Computed values

Within DFT-PBE, RuHfSr<sub>2</sub>O<sub>6</sub> (space group I4/m) is found to have a lattice constant a of 5.685 Å, a lattice constant c of 8.131 Å, a density of 6.960 g/cm³, a mean distance to the nearest neighbour of 2.138 Å, a shortest distance from Sr to its first shell of neighbours of 2.654 Å and a longest distance from Sr to its first shell of neighbours of 3.081 Å. Cd3ZnSe4 (space group Cm) (-1% biaxial strain in the (010) plane) was studied in SevenNet-0 (machine-learned potential), where its energy relative to the unstrained cell equals 1.127 meV/atom and its mean in-plane stress, positive in tension equals -0.630 GPa. Within DFT-PBE, CuMnRh2F12 (space group P-1) (remark: not the ground state) is found to have a computed band gap of 0.00 eV. PbSc2SnO6 (space group R32) was studied in DFT (r2SCAN), where its computed smallest direct gap equals 1.645 eV. Ni<sub>6</sub>FeMn (space group P4/mmm) was studied in PET-OMat-S (machine-learned potential), where its formation energy equals -0.11 eV/atom. A 2D form of Pt<sub>3</sub>SSe<sub>2</sub>Te<sub>3</sub> was studied in PW91 (remark: doubtful), where its density of states within about 0.2 eV of the Fermi level equals 0.249 states/eV per atom. Within PET-OMAD-S (machine-learned potential), SnPb<sub>2</sub>Se<sub>3</sub> (space group Cmmm) is found to have a formation energy of -0.50 eV/atom. CdMgTe<sub>2</sub> (space group I-42d) (+1% uniaxial strain parallel to [001]) was studied in PBE0 (remark: doubtful: it includes the strain energy of another functional's geometry), where its energy relative to the unstrained cell equals 0.007 meV/atom. Within DFT (r2SCAN), GaAs ((001) biaxial strain, ε = -3%) is found to have a hole mass (harmonic mean over directions) of 0.127 m_e, an energy relative to the unstrained cell of 16.97 meV/atom and a mean in-plane stress, positive in tension of -4.199 GPa. Experiment gives unstrained GaAs (F-43m) a hole mass of 0.47 m_e. Within DFT-PBEsol, CuNa<sub>2</sub>LiSe<sub>2</sub> (space group P-6m2) ((0001) biaxial strain, ε = +0.5%) is found to have a lattice constant a of 4.176 Å, a lattice constant c of 7.858 Å, a density of 3.839 g/cm³, a mean distance to the nearest neighbour of 2.640 Å, a shortest distance from Na to its first shell of neighbours of 3.099 Å and a longest distance from Na to its first shell of neighbours of 3.122 Å. Within DFT-PBEsol, MnMgTe<sub>2</sub> (space group Cm) (+1.5% uniaxial strain parallel to [001]) is found to have a largest spin moment on one atom of 4.137 μB, an energy relative to the unstrained cell of 0.841 meV/atom and a uniaxial stress, positive in tension of 0.575 GPa. 3C-SiC (space group F-43m) ((001) biaxial strain, ε = +0.5%) was studied in GFN1-xTB (tight binding), where its lowest optical phonon at the zone centre (negative if imaginary) equals 680.2 cm⁻¹. 3R-InCuO<sub>2</sub> ((10-10) biaxial strain, ε = +1%) was studied in DFT-PBEsol (remark: doubtful), where its mean in-plane stress, positive in tension equals 2.610 GPa. Cs2MgH2F2 (space group I4/mmm) (-1.5% uniaxial strain along [001]) was studied in PET-MAD-S 1.6 (machine-learned potential), where its energy relative to the unstrained cell equals 0.482 meV/atom and its uniaxial stress, positive in tension equals -0.551 GPa. SnTeO<sub>4</sub> (space group Pnma) was studied in MACE-MPA-0 (machine-learned potential) (remark: without LO-TO splitting), where its highest zone-center phonon equals 755 cm-1. In<sub>4</sub>ZnMgO<sub>8</sub> (space group F-43m) ((001) biaxial strain, ε = -2%) was studied in DFT-PBE, where its electron effective mass equals 0.21 m_e.